formula	space group	case	functional	remark	result
rutile GeO$_{2}$	-	Al on the Ge site, charge -1, atom: O with 2 Ge at 1.85 to 1.86 Å and 1 Al at 1.88 Å, 1.9 Å from the defect	PBEsol ΔSCF on r²SCAN geometries	such values missed their lab check	O 1s core-level binding energy shift from the defect-free crystal -0.68 eV
*CH$_{3}$I → *CH$_{3}$ + *I over W(110)	-	-	harmonic transition-state theory on RPBE//rev-vdW-DF2	-	200 °C forward rate constant, log10(k/s⁻¹) 9.6; 300 °C forward rate constant, log10(k/s⁻¹) 10.2; 400 °C forward rate constant, log10(k/s⁻¹) 10.7; log10 of the reverse rate coefficient in s⁻¹ per surface site at 300 °C, for unit coverages of the reacting species -5.8; log10 of the reaction probability per incident gas molecule at 300 °C -0.8
a-GaZnO (Ga:Zn = 1:1)	-	Zn atom (bonded to 4 O; 2.44 Å from the defect) at interstitial H (charge +1; as a hydroxyl; nearest metals Zn at 2.3 Å, Zn at 2.4 Å, Zn at 2.5 Å, Zn at 2.8 Å and Zn at 3.2 Å)	DFT (r2SCAN)	such values missed their lab check; a learned potential made the glass	⁶⁷Zn NMR quadrupolar coupling parameter C_Q 27.2 MHz; electric-field-gradient (EFG) asymmetry η 0.43
substrate-free Hf$_{0.5}$Zr$_{0.5}$O$_{2}$ film 5 cation layers thick, cut parallel to the (101) plane of the tetragonal P42/nmc crystal	-	Miller indices referred to a 3.6 × 3.6 × 5.2 Å cell, alternating Hf and Zr planes, under -1.5% biaxial strain, clean surfaces	r²SCAN+rVV10	not checked against measurements	surface energy (mean of both faces, relative to the equally strained crystal) 1.40 J/m2; ΔE vs. unstrained bulk m-phase (P21/c) 485.7 meV per cation; E$_{bulk}$(parent crystal, same strain) − E$_{bulk}$(monoclinic P21/c, unstrained) 103.4 meV per cation; vacuum level step across the film (positive-polarization side minus negative-polarization side) -0.06 eV
β-Si$_{3}$N$_{4}$	-	H-C pair (H$_{\mathrm{i}}$–C$_{\mathrm{N}}$), charge 0, on the N site with 3 Si at 1.73 to 1.74 Å, atom: C with 1 H at 1.11 Å and 3 Si at 1.82 Å, part of the defect	HSE06 ΔSCF on r²SCAN geometries	such values missed their lab check	C 1s core-level binding energy shift relative to substitutional C on the Si site in charge state 0 -6.44 eV
pristine (110) facet of Mo	-	ordered monolayer of the sulfonic acid C4H10O3S (R-SO3H → RSO3* + ½ H2, R = butyl), molecules packed at 4.77 per nm², 1 to a cell	BEEF-vdW on rev-vdW-DF2 geometries	this kind of calculation missed its lab check; such changes were mostly too negative	change in work function after coating (Δφ) -2.91 eV
NH$_{2}$/H-terminated Si(100)-(2×1) (one of each per dimer, all NH$_{2}$ on the same side of the dimer row)	-	band of the antisymmetric N-H stretch of NH2 bonded to Si (4 modes per cell) at the reacting site before the step N-H* + HfCl4 → N-HfCl3* + HCl, 1.2 nm² supercell	rev-vdW-DF2	not checked against measurements	absolute IR intensity A per cell (E-field perpendicular to the surface) 1.5 km/mol
amorphous HfO2	-	reaction Hf-O + H2O → Hf-OH + H-O of one molecule with one Hf-O bond, at one 2.08 Å bond picked for a low transition state, with the attacked Hf bonded to 6 O, and the leaving O to 3 Hf at angles of 106° and 147° to the bond, with the molecule beside it, before it reacts	r²SCAN+rVV10	a learned potential made the glass; other bonds change too	Bader effective charge of the Hf being attacked 2.68 e; Bader charge on the leaving O atom -1.31 e; q$_{Bader}$(O of the molecule) -1.33 e; QTAIM charge of the transferred H atom 0.67 e
the reactant complex of the gas-phase oxidative addition Ru(C6H6) + CH3OH → RuH(C6H6)(CH3O)	-	triplet	ωB97X-D3(BJ)	-	interatomic distance R(O-H) for the bond cleaved during the reaction 0.96 Å; bond order (Mayer) of the O–H bond broken on going from reactants to products 0.96; Ru–O separation for the bond created by the reaction 2.27 Å; Ru-O Mayer bond order (bond formed by the reaction) 0.18; Ru–H separation for the bond created by the reaction 2.77 Å; Ru-H Mayer bond order (bond formed by the reaction) 0.00
RuO$_{4}$/Ru(10$\bar{1}$5) adsorption system	-	-	detailed balance with unit sticking on r²SCAN+rVV10//rev-vdW-DF2	the same calculation in rev-vdW-DF2 missed its lab check on binding energies	base-10 logarithm of the desorption rate constant in s⁻¹ at 200 °C -60.6; base-10 logarithm of the desorption rate constant in s⁻¹ at 300 °C -47.0; base-10 logarithm of the desorption rate constant in s⁻¹ at 400 °C -37.5
wurtzite-type Al$_{0.75}$Sc$_{0.25}$N substituted with beryllium on 12.5% of the cation sites and compensating nitrogen vacancies on 4.17% of the nitrogen sites	-	cell and ions relaxed to zero stress, single Al$_{30}$Sc$_{12}$Be$_{6}$N$_{46}$ SQS cell	r²SCAN+rVV10	this method missed its lab check; functionals disagree widely	electromechanical coupling factor kt² 11.5 %
anatase TiO$_{2}$	I4$_{1}$/amd	vacancy-Al pair (V$_{\mathrm{O}}$–Al$_{\mathrm{Ti}}$), energetically preferred configuration in each charge state	hybrid DFT (HSE06)	the supercell may bias an open shell's anisotropy; it may have changed its form; not checked against measurements	change in defect formation energy at -1.5% volumetric strain under hydrostatic deformation, charge state +2, Fermi level at the VBM 114 meV; strain-induced shift in formation energy under -2% in-plane biaxial strain on (001), q = +2, E$_{F}$ = E$_{VBM}$ -123 meV
rutile SnO$_{2}$	-	In on the Sn site, charge state -1, free-carrier scattering neglected, defect concentration 1 × 10²⁰ cm⁻³, directionally averaged	HSE06 (partly with r²SCAN force constants) + T-matrix and Boltzmann transport	the same calculation in r2SCAN missed its lab check on dopants that give free carriers; the defect's scattering is probably a little low	lattice thermal conductivity (LTC) at T = 200 K 73.9 W m⁻¹ K⁻¹; lattice thermal conductivity (LTC) at T = 400 K 32.1 W m⁻¹ K⁻¹; lattice thermal conductivity (LTC) at T = 600 K 20.4 W m⁻¹ K⁻¹
CH$_{2}$Br⁻ formation by electron attachment to gas-phase CH$_{2}$FBr with loss of a neutral fluorine atom	-	-	PBE0-D3(BJ)//ωB97X-D3(BJ)	not checked against measurements	thermochemical reaction threshold ΔE(0 K) 3.84 eV
a stack of WSe2, MoSe2 and WSe2 (bottom to top) in AbA CaC AbA stacking	-	sites lettered from the bottom, anions in capitals, strained to a common lattice	optB86b-vdW	not checked against measurements	Δz between the facing atomic planes of layers 1 and 2 (bottom layer = 1) 3.187 Å; Δz between the facing atomic planes of layers 2 and 3 (bottom layer = 1) 3.187 Å
dissociation of adsorbed CH$_{3}$I into CH$_{3}$* and I* on Si-terminated C54 TiSi$_{2}$(111)	-	-	optB88-vdW//rev-vdW-DF2	not checked against measurements	reaction energy E$_{rxn}$, non-interacting separate adsorbates -1.12 eV
layered hexagonal phase of ZnO with a calcium cation fraction of 8.33%, constrained to stay flat	-	cell and ions relaxed to zero stress, single Zn$_{44}$Ca$_{4}$O$_{48}$ SQS cell	HSE06 on r²SCAN+rVV10 geometries	not checked against measurements	VBM position with the wurtzite VBM as zero, anion-aligned 0.01 eV; LUMO level relative to the wurtzite phase's LUMO, aligned at the anions 0.05 eV
a-InGaZnO$_{4}$ (low density, 5.53 g/cc)	-	Zn atom (bonded to 4 O at 1.87 to 2.10 Å), undefected host, quenched structure no. 1	HSE06 on r²SCAN geometries	such values missed their lab check; a learned potential made the glass; the sign means little, as η is near 1	⁶⁷Zn NMR quadrupolar coupling parameter C_Q 27.1 MHz
hydroxylated monoclinic ZrO2(-111), with 4.5 bridging OH per nm²	-	tricarbonyl(1,3-cyclohexadiene)ruthenium adsorbed, 1.33 nm² cell	transition-state theory on rev-vdW-DF2//r²SCAN+rVV10	not checked against measurements	k$_{B}$ T² d ln k$_{des}$/dT for molecular desorption at 250 °C 0.55 eV; lg(k$_{des}$/s⁻¹), molecular desorption, T = 150 °C 11.7; lg(k$_{des}$/s⁻¹), molecular desorption, T = 250 °C 13.0
free pair of neutral silicon and potassium atoms	-	lowest-lying electronic state obtained	scalar-relativistic r²SCAN	-	energy of the highest occupied orbital at an internuclear distance of 1.6 Å -2.94 eV; energy of the highest occupied orbital at an internuclear distance of 1.8 Å -2.87 eV; energy of the highest occupied orbital at an internuclear distance of 2 Å -2.79 eV; energy of the highest occupied orbital at an internuclear distance of 2.2 Å -3.12 eV; energy of the highest occupied orbital at an internuclear distance of 2.4 Å -3.33 eV; energy of the highest occupied orbital at an internuclear distance of 2.6 Å -3.47 eV
a-Al$_{2}$O$_{3}$ slab with 7.2 surface OH per nm²	-	reaction [CH3O3S]* + MoCl5 → Cl* + [CH3O3S]MoCl4 at a full inhibitor layer of methanesulfonic acid (bound by MeSO3H + OH* → CH3SO3* + H2O; 3.6 per nm²), 1.11 nm² surface unit cell	rev-vdW-DF2//r²SCAN+rVV10	not checked against measurements; one patch of a glass that a learned potential made; the slab has a lower form	E(separated products) − E(separated reactants) 0.71 eV
4H-SiC	-	Ga on the Si site, 4H polytype, charge 0, spin 1/2, on the hexagonal site of Si, about C1 symmetry, nucleus: Si with 4 C at 1.85 to 1.89 Å, 1.85 Å from the atom with the most spin	r²SCAN on HSE06 geometries	-	net unpaired spin inside the atomic Voronoi polyhedron 0.000 electrons
a-InZnO (In:Zn = 1:3)	-	In atom (bonded to 6 O; 3.64 Å from the defect) at an O vacancy (charge 0; the missing O was bonded to 4 Zn; nearest metals Zn at 1.5 Å, Zn at 1.9 Å, Zn at 2.2 Å, Zn at 2.3 Å and Zn at 3.3 Å)	DFT (r2SCAN)	not checked against measurements; a learned potential made the glass; includes a lasting rearrangement of the glass; with the core hole its sign may differ	initial-state In 1s core-level shift (CLS) from the mean In binding energy in the defect-free film -0.13 eV; initial-state In 1s core-level binding energy shift relative to the same atom in the defect-free structure 0.06 eV
adsorbed layer of C$_{6}$H$_{6}$ on Si-terminated Mo$_{5}$Si$_{3}$(110)	-	1.68 nm² surface supercell	rev-vdW-DF2	-	Φ at 2.4 adsorbates per nm² 4.53 eV; Bader net charge per adsorbed species (mean) at 2.4/nm² -0.02 e; Φ at 3.0 adsorbates per nm² 4.19 eV; Bader net charge per adsorbed species (mean) at 3.0/nm² -0.59 e; Φ at 3.6 adsorbates per nm² 4.32 eV; Bader net charge per adsorbed species (mean) at 3.6/nm² -0.25 e
cristobalite-like GeSe2	I-42d	Ti on Ge's site	DD-RSH-CAM	this method missed its lab check on levels	zero-phonon line for hole capture in charge state -1 1.48 eV; reorganization energy for hole capture by the q = -1 defect 0.32 eV; mean phonon energy of the q → q + 1 hole-capture transition with q = -1 29 meV; HR factor S, lower limit (h⁺ capture, charge state -1) 10.9; classical barrier height E$_{b}$ for nonradiative h⁺ capture at q = -1 1.05 eV; emission peak energy for radiative hole capture in charge state -1 1.16 eV
hexagonal Mo1 P1	P$\bar{6}$m2	isolated 1.12 nm thick (10$\bar{1}$0) slab, thickness: 8 atomic layers, non-equivalent faces, top termination: P, top-side adsorbate: F (ordered, 9.7 atoms/nm²), T = 300 K, J ∥ [0001]	DFT (r2SCAN)	not checked against measurements	G$_{ball}$/W 7.04 G₀/nm; conductance per unit cross-section in the ballistic limit 0.486 ×10¹⁵ S/m²; area-normalized ballistic conductance relative to bulk 0.662; bulk-normalized conductivity (CRTA, same τ as bulk) 0.390; fraction of the adsorbate-free film's ballistic conductance along the same lattice direction 0.873
gas-phase reaction PtF6 → PtF5 + F	-	-	a collision-limit estimate on PBE0-D3(BJ) with Lindemann falloff	not checked against measurements; spin-orbit coupling is treated only roughly	upper bound on the rate constant as log10(k/s⁻¹), 300 °C, 100 Pa N$_{2}$ -1.9
gas-phase dissociative electron attachment e⁻ + SiHMeCl → SiMeCl + H⁻	-	-	CCSD(T)//ωB97X-D3(BJ)	not checked against measurements	thermochemical reaction threshold ΔE(0 K) 1.69 eV
α-quartz SiO2	P3221	C on O's site next to P on Si's site, charge +1, C1 symmetry	DFT (r2SCAN)	-	average distance between the defect P atom and 3 neighboring O atoms 1.538 Å; bond length r(C–P) in the defect centre 1.712 Å; net integrated spin magnetization 2 μ_B
a-In–Ga–Zn–O with cation ratio In:Ga:Zn = 5:1:3	-	In atom (bonded to 5 O; 3.81 Å from the defect) at interstitial H (charge -1; as H on metal; nearest metals In at 1.9 Å, In at 1.9 Å, In at 2.5 Å, In at 2.8 Å and Zn at 3.3 Å)	DFT (r2SCAN)	such values missed their lab check, which had only other elements; a learned potential made the glass; usually not the lowest form at this charge	indium-115 quadrupolar coupling C_Q 145 MHz; electric-field-gradient (EFG) asymmetry η 0.87
free pair of neutral molybdenum and rhodium atoms	-	lowest-energy state found, zero impact parameter, as a function of c.m. collision energy	scalar-relativistic r²SCAN	not checked against measurements	apsis of the collision at 1 eV 1.721 Å; apsis of the collision at 3 eV 1.653 Å; apsis of the collision at 10 eV 1.517 Å; apsis of the collision at 30 eV 1.344 Å; apsis of the collision at 100 eV 1.120 Å; apsis of the collision at 300 eV 0.908 Å
amorphous In-Ga oxide (In:Ga = 1:1)	-	O atom (bonded to 1 In and 2 Ga; 2.51 Å from the defect) at an O vacancy (charge 0; the missing O was bonded to 2 In and 1 Ga; nearest metals In at 1.6 Å, In at 1.8 Å, Ga at 2.2 Å, Ga at 3.6 Å and Ga at 3.7 Å)	LAK on r²SCAN geometries	such values missed their lab check; a learned potential made the glass	oxygen-17 quadrupolar coupling C_Q 4.59 MHz